free pair of neutral phosphorus and sulfur atoms, lowest state identified, atoms colliding head-on, vs. initial relative kinetic energy by scalar-relativistic LDA (remark: not checked against measurements) => distance of closest approach at 1 eV 1.457 angstrom, distance of closest approach at 3 eV 1.416 angstrom, distance of closest approach at 10 eV 1.315 angstrom, distance of closest approach at 30 eV 1.153 angstrom, distance of closest approach at 100 eV 0.895 angstrom, distance of closest approach at 300 eV 0.635 angstrom
free pair of neutral argon and gallium atoms, lowest state identified, atoms colliding head-on, vs. initial relative kinetic energy by scalar-relativistic PBE0 (remark: not checked against measurements) => distance of closest approach at 1 eV 2.249 angstrom, distance of closest approach at 3 eV 1.920 angstrom, distance of closest approach at 10 eV 1.575 angstrom, distance of closest approach at 30 eV 1.285 angstrom, distance of closest approach at 100 eV 0.976 angstrom, distance of closest approach at 300 eV 0.722 angstrom